Simulation summary

Formula	Space group	Case	Method	Remark	Result
2×2-reconstructed InN(0001) surface with N adatoms and H coverage	-	reaction H* + H* → H2(g) (recombinative desorption) at an adatom and the nearest rest atom (N-H and In-H), 1.30 nm² cell	HSE06-D3(BJ)//r²SCAN+rVV10	r2SCAN+rVV10 missed its lab check on barriers	ΔE‡ 2.96 eV; E_a,rev (from adsorbed products) 0.25 eV
HZO	Pc, no. 7	Cu substitutional on Hf (Cu_Hf), net spin 1 μB at charge -2 and 0 μB at charge -3	HSE	such barriers missed their lab check, and real ones can be far lower	ΔE_b for electron capture, q = -2 (classical, from potential energy curves along the configuration coordinate) 0.14 eV; Marcus activation energy for electron capture by the defect in charge state -2 0.04 eV
alumina	-	O primary knock-on atom (PKA), corundum structure, bonded to 4 Al, 190-atom cell at 0 K, kicked along [-0.57 1 -0.43 -0.25], 48° from pointing at a bonded neighbour, on a line that passes 1.1 Å from the O atom 4.5 Å ahead, one trajectory after a recoil of 32.6 eV	r²SCAN molecular dynamics	-	time of maximum potential energy 60.7 fs; PKA displacement magnitude Δr at maximum E_pot 3.99 Å; d_min(Al–Al) reached in the cell 2.46 Å; minimum Al–O pair separation r_min attained in the simulation box 1.50 Å; d_min(O–O) reached in the cell 1.62 Å
Ti substituting for Co at the coincidence interface of Si-terminated CoSi2(111) with β-Si3N4(0001)	-	one solute atom per 0.49 nm², matched at 4:1 surface cells, rotated by 0°, Si3N4 strained by -1.2% and -1.2%	RPBE	the same calculation in r2SCAN missed its lab check; an idealized interface, with no sites tried inside the Si3N4; the fracture surfaces are metastable	Rice-Wang embrittlement energy per solute atom, signed negative for embrittlers and positive for cohesion enhancers, solute ending up on the CoSi2 fracture surface 0.02 eV
H2* + F* → HF* + H* on Mo(110) (7.1 F/nm² precoverage)	-	1.12 nm² cell	rev-vdW-DF2	this method missed its lab check on clean surfaces' barriers; the layer rearranges into a higher form than its reference, and a lower one may exist; an adsorbed state may be short-lived	E_a,rev (from separately adsorbed products) 0.43 eV
TiCl(NH3) + Cl⁻ channel of DEA to gaseous TiCl2(NH3)	-	-	ωB97M-V//ωB97X-D3(BJ)	not checked against measurements; a ground state's spin is unsure	thermodynamic threshold energy at 0 K 1.67 eV
GaEt3 adsorbed on Si0.5Ge0.5(100)-(2×1), with one Cl on each dimer atom	-	coverage 0.82 per nm², intact	HSE06-D3//r²SCAN+rVV10	not checked against measurements; one random arrangement of the alloy; at best metastable, as a reacted form is lower in r2SCAN+rVV10	energy of adsorption, negative when adsorption is favorable -0.60 eV
Σ37 (610)[001] symmetric tilt grain boundary in CsCl-type RhAl	-	-	PBEsol + Landauer transport	the same calculation in r2SCAN missed its lab check on pure metals' clean boundaries	specific resistance 1.94 fΩ m²; average electron reflection coefficient 47.9 %; areal Landauer conductance 0.2476 ×10¹⁵ S/m²
polar orthorhombic (space group No. 29) ZrO2 co-substituted with Al (12.5% of cation sites) and Ge (6.25% of cation sites) plus compensating O-site vacancies (3.12% of O sites)	-	stress-free, one quasi-random Zr26Al4Ge2O62 cell	r²SCAN+rVV10	not checked against measurements; the polar phase is strongly distorted; uncertain, as one strain is very soft	VRH bulk modulus 149 GPa; Hill average of the shear modulus, μ_H 54 GPa
3C-silicon carbide	F-43m, no. 216	O–vacancy defect pair (O_C–Vac_C), in its lowest form at each charge	HSE	not checked against measurements	lowest principal elastic dipole moment at charge +1 and E_F = E_v (positive sign: defect expands the lattice) -26.2 eV; intermediate principal value of the elastic dipole tensor (positive = expansive) for charge state +1, Fermi level at the VBM -2.0 eV; P_1 in the +1 charge state for E_F = E_v (elastic dipole principal values ordered P_1 ≥ P_2 ≥ P_3, positive for dilatation of the crystal) 17.2 eV
(benzene)(1,3-cyclohexadiene)ruthenium adsorbed on bare RuO2(110)	-	coverage 0.85 per nm², intact	rev-vdW-DF2	partly dissociated, with a bond stretched by over 18%; at best metastable, as a reacted form is lower in r2SCAN+rVV10	d_min(Ru_ads-O_surf) 1.95 Å
AlCl3 adsorbed on chlorinated rutile TiO2(110), with 2.6 terminal Cl and 2.6 bridging Cl per nm²	-	coverage 0.87 per nm², intact	RPA+rSE@PBEsol//r²SCAN+rVV10	not checked against measurements; depends on the slab's thickness; counts from the monomer, though the vapour can be largely dimers	energy of adsorption, negative when adsorption is favorable -2.16 eV